Computed values

crystal; case; method; remark; result
C2H5(ads) on CO-precovered Rh(111) with a CO areal density of 9.9 × 10^14 cm⁻²; slab area 1.01 × 10⁻¹⁴ cm² per cell; r²SCAN+rVV10//rev-vdW-DF2; "the same calculation in rev-vdW-DF2 missed its lab check on clean surfaces; the slab's lower magnetic state isn't used"; "ΔE_form (ref. CH4(g) and H2(g)) 1.42 eV; adsorption energy relative to that on the clean surface (positive = destabilized) 0.47 eV"
P vacancy near the Al2O3/In-terminated InP(001) interface; 7.9 Å into the InP from interface 2, the lower cation-terminated (001) face of InP against Al2O3, at a site bonded to 4 In, Fermi level at the VBM of InP, against black P; HSE06; "one site in one model; not checked against measurements"; "formation energy of the defect with charge q = +3 1.27 eV; formation energy of the defect with charge q = +2 1.76 eV; formation energy of the defect with charge q = +1 1.92 eV; formation energy of the defect with charge q = 0 3.06 eV; formation energy of the defect with charge q = -1 3.98 eV"
interstitial C near the polar-face SiO2/4H-SiC interfaces, model 3; 0.9 Å into the amorphous SiO2 from interface 1, the Si face, (0001), of 4H-SiC against SiO2, bonded to 1 C + 1 H at charge +2, bonded to 1 C + 1 H + 1 Si at charge -2, Fermi level at the VBM of 4H-SiC, against graphite; HISS; "one site in one model; the defect moves or rebonds away from this site; not checked against measurements"; "formation energy of the defect with charge q = +2 -0.75 eV; formation energy of the defect with charge q = +1 -0.13 eV; formation energy of the defect with charge q = 0 1.21 eV; formation energy of the defect with charge q = -1 5.14 eV; formation energy of the defect with charge q = -2 9.58 eV"
near-interfacial In vacancy in the Al2O3/In0.5Ga0.5As(001) heterostructure (As-terminated substrate); 5.4 Å into the In0.5Ga0.5As from interface 2, the lower As-terminated (001) face of In0.5Ga0.5As against Al2O3, at a site bonded to 4 As, Fermi level at the VBM of In0.5Ga0.5As, against tetragonal In; r2SCAN; "one site in one model; the defect moves or rebonds away from this site; not checked against measurements"; "formation energy of the defect with charge q = +3 3.18 eV; formation energy of the defect with charge q = +2 2.97 eV; formation energy of the defect with charge q = +1 2.72 eV"
atomic Co adsorbed on Co/Si-terminated CoSi(100) precovered with 15.4 Si per nm²; slab area 1.56 × 10⁻¹⁴ cm² per cell; optB88-vdW//rev-vdW-DF2; "the same calculation in rev-vdW-DF2 missed its lab check on clean surfaces; the surface itself rearranges; the layer is metastable"; ΔEf (reference: Co(s)) -0.85 eV
Ir(PF3) adsorbed on Si-terminated IrSi(011) (axes b < a < c) precovered with 10.2 P per nm²; 1.57 nm² cell; RPBE//rev-vdW-DF2; the same calculation in rev-vdW-DF2 missed its lab check on clean surfaces; "formation energy ΔEf with respect to solid iridium and gaseous HF, PH3 and H2 -1.84 eV; adsorption energy relative to that on the clean surface (positive = destabilized) -0.19 eV"
Ir(CH2CH)(C2H4)* on Ir(100); -; rev-vdW-DF2; this method missed its lab check; E_form (ref. Ir(s), CH4(g), H2(g)) 2.39 eV
AlI4 adsorbed on Al/Cu-terminated θ-CuAl2(101); -; rev-vdW-DF2; this method missed its lab check; E_form (ref. Al(s), HI(g), H2(g)) -5.49 eV
MoHCp2Cl adsorbed on Mo(110); -; RPBE//rev-vdW-DF2; "the same calculation in rev-vdW-DF2 missed its lab check; an adsorbate's ring lies on the surface, and has nearly left its metal; some starts fell apart, so it may be short-lived"; formation energy ΔEf with respect to solid molybdenum and gaseous CH4, HCl and H2 10.19 eV
Si vacancy defect near the (001) Si/Al2O3 interface; 1.8 Å into the Si from interface 2, the lower (001) face of Si against Al2O3, at a site bonded to 4 Si, Fermi level at the VBM of Si, against Si; HISS; "one site in one model; a nearby site is lower; a lower state of another sort isn't counted; includes a wider rearrangement of the stack; the carrier is trapped on other atoms nearby; not checked against measurements"; "formation energy of the defect with charge q = -1 3.19 eV; formation energy of the defect with charge q = -2 4.68 eV"
self-trapped holes (a peroxide at charge +2) in amorphous Ga-Zn oxide (Ga:Zn = 1:5); on atoms within a few Å of an O site at the top of the valence band, originally bonded to Zn at 1.90 Å, Zn at 1.98 Å, Zn at 1.98 Å, Zn at 2.01 Å, Fermi level at the conduction band minimum, against the perfect film; HSE06 (relaxed in HSE06); "a learned potential made the glass; not checked against measurements, and a related check on crystals missed; one site in one model; includes a lasting rearrangement of the glass"; formation energy at charge +1 2.04 eV
tmm adsorbed on Al-terminated Ni2Al3(10-11); tmm: trimethylenemethane; rev-vdW-DF2; this method missed its lab check; ΔE_form (ref. CH4(g) and H2(g)) 2.03 eV
cyclic surface species cyclo[CH2CH2CHCHCH] on the mixed silicon/titanium-terminated Ti5Si3(0001) face; -; rev-vdW-DF2; "this method missed its lab check; the program warned about an electronic state"; ΔE_form (ref. CH4(g) and H2(g)) 3.30 eV
atomic H adsorbed on Al/Co-terminated CoAl(110) precovered with 3.3 N(CH3)2 per nm²; 0.91 nm² cell; RPBE//rev-vdW-DF2; the same calculation in rev-vdW-DF2 missed its lab check on clean surfaces; "formation energy referenced to gas-phase H2 -0.60 eV; adsorption energy relative to that on the clean surface (positive = destabilized) 0.00 eV"
CNH/RuAl(110) with mixed Al/Ru termination; -; r²SCAN+rVV10//rev-vdW-DF2; "the same calculation in rev-vdW-DF2 missed its lab check; the slab's lower magnetic state isn't used"; formation energy referenced to gas-phase CH4, NH3 and H2 1.41 eV
Rh(CO)2 adsorbed on Al/Rh-terminated RhAl(110) precovered with 5.9 Al(CH3) per nm²; 1.01 nm² cell; rev-vdW-DF2; this method missed its lab check on clean surfaces; "formation energy ΔEf with respect to solid rhodium and gaseous CH4, H2O and H2 2.18 eV; adsorption energy relative to that on the clean surface (positive = destabilized) -0.05 eV"
an N vacancy near the interface of Si2N2O on Si(001); 4.3 Å into the amorphous Si2N2O from interface 1, at a site bonded to 3 Si, Fermi level at the VBM of Si, against N2 molecules; HISS; "one site in one model; not checked against measurements"; "formation energy of the defect with charge q = +1 3.38 eV; formation energy of the defect with charge q = 0 3.89 eV; formation energy of the defect with charge q = -1 5.25 eV"
CHCHCHCCH adsorbed on Co/Si-terminated CoSi2(110); -; RPBE//rev-vdW-DF2; the same calculation in rev-vdW-DF2 missed its lab check; ΔE_form (ref. CH4(g) and H2(g)) 6.77 eV
interstitial H near the interface of Si3N4 on Si(111); 0.6 Å into the amorphous Si3N4 from interface 1, bonded to 1 N at charge +1, bonded to 1 Si at charge -1, Fermi level at the VBM of Si, against H2 molecules; HSE06; "one site in one model; not checked against measurements"; formation energy of the defect with charge q = -1 1.85 eV
F on O's site in amorphous In-Ga-Zn oxide (In:Ga:Zn = 10:1:1); at an O site originally bonded to Ga at 1.83 Å, Zn at 1.94 Å, In at 2.13 Å, Fermi level at the conduction band minimum, against ½F2 and ½O2; DD-PBE0; "a learned potential made the glass; not checked against measurements; one site in one model; may include the glass's own relaxation; includes a lasting rearrangement of the glass"; formation energy at charge +1 -1.65 eV
H_i defect in amorphous In-Mg oxide, cation ratio In:Mg = 5:1; averaged across sites, EF at the CBM, relative to half the H2 energy; r2SCAN; "a learned potential made the glass; not checked against measurements; some of its traps are shallow in r2SCAN, and may ionise in a larger cell"; formation energy at charge -1 1.14 eV
SiHI2 adsorbed on Ru/Si-terminated CsCl-type RuSi(110) precovered with 2.1 tmm per nm²; 0.97 nm² cell, tmm: trimethylenemethane; RPBE//rev-vdW-DF2; the same calculation in rev-vdW-DF2 missed its lab check on clean surfaces; "formation energy referenced to gas-phase HI, SiH4 and H2 -1.97 eV; adsorption energy relative to that on the clean surface (positive = destabilized) 0.18 eV"
scandium substituting for hafnium near the interface of amorphous HfO2 on amorphous InGaZn4O7; located 0.7 Å from interface 1 within amorphous HfO2, 5 O nearest neighbours, EF at VBM(a-InGaZn4O7), μ referenced to hcp Sc, hcp Hf; r2SCAN; "one site in one model; not checked against measurements"; "formation energy of the defect with charge q = +1 1.41 eV; formation energy of the defect with charge q = 0 1.90 eV; formation energy of the defect with charge q = -1 2.57 eV"
SiHI2 adsorbed on Si-terminated PtSi(011) (axes b < a < c) precovered with 6.3 I per nm²; 1.58 nm² cell; optB88-vdW//rev-vdW-DF2; the same calculation in rev-vdW-DF2 missed its lab check on clean surfaces; "formation energy referenced to gas-phase HI, SiH4 and H2 -1.09 eV; adsorption energy relative to that on the clean surface (positive = destabilized) 1.64 eV"